1. CaAlH5 [#15]: HSE06 theoretical least direct gap 4.30 eV
2. Li2CuN [#63]: HSE06 theoretical least direct gap 1.26 eV, density 3.58 g/cm³, energy above competing phases 16 meV/atom
3. BeHfO3 [Pnma]: HSE06 theoretical least direct gap 6.54 eV, density 9.06 g/cm³, energy above competing phases 268 meV/atom
4. CaSO4 [#121]: HSE06 theoretical least direct gap 8.40 eV, density 2.96 g/cm³; vs observed: CaSO4 (Cmcm): density = 2.96 g/cm³ (anhydrous)
5. CsPbSb [#186]: HSE06 theoretical least direct gap 0.91 eV
6. LaTiO2N [#46]: HSE06 theoretical least direct gap 2.28 eV, density 6.35 g/cm³
7. C3PN3 [#160]: r²SCAN+D4 theoretical least direct gap 4.67 eV
8. CdHfF6 [#148]: r²SCAN+U theoretical least direct gap 6.90 eV
9. α-NaFeO2 [#166]: HSE06 theoretical least direct gap 3.49 eV
10. chalcopyrite CuGaS2 [I-42d]: r2SCAN theoretical least direct gap 1.25 eV; vs observed: band gap = 2.5 eV (77 K, direct, A transition, E parallel c, wavelength derivative reflectivity)
11. Ba2SrWO6 [#12]: HSE06 theoretical least direct gap 4.45 eV
12. CuMg2GaS4 [I-42m]: r²SCANh theoretical least direct gap 2.85 eV, density 3.13 g/cm³, energy above competing phases 36 meV/atom
13. KMgNbOF5 [#99]: r2SCAN theoretical least direct gap 1.82 eV
14. RbMn4AsSe3 [#38]: r2SCAN theoretical least direct gap 1.42 eV
15. Li2BeGeO4 [#7]: HSE06 theoretical least direct gap 6.63 eV
16. Tl2HfCl6 [#225]: HSE06 theoretical least direct gap 5.25 eV